Computed values

[r2SCAN+rVV10 with HSE06 band edges] Pm-3m KMgF3(100) on P4mm BaTiO3(100): hole barrier from KMgF3 into BaTiO3 = -3.98 eV, electron barrier from BaTiO3 into KMgF3 = 2.54 eV
[r2SCAN+rVV10 with HSE06 band edges] ferroelectric orthorhombic ZrO2(100) on a Zr3GeO8(001) substrate: hole barrier from ZrO2 into Zr3GeO8 = 0.324 eV, electron barrier from Zr3GeO8 into ZrO2 = 0.109 eV